First-principles data

formula, system, theory, remark, ¹⁷O quadrupolar coupling constant C_Q [MHz]
am-InGaZnO4, "O atom (bonded to 1 Ga and 3 Zn; 3.24 Å from the defect) at interstitial H (charge -1; as a hydroxyl; nearest metals Ga at 2.2 Å, Ga at 2.5 Å, Ga at 2.7 Å, Zn at 2.8 Å and In at 3.0 Å)", LAK on r²SCAN geometries, "such values missed their lab check; a learned potential made the glass; metals trap two of the electrons, and in HSE06 such forms are almost never as stable as charge +1; includes a lasting rearrangement of the glass", 3.53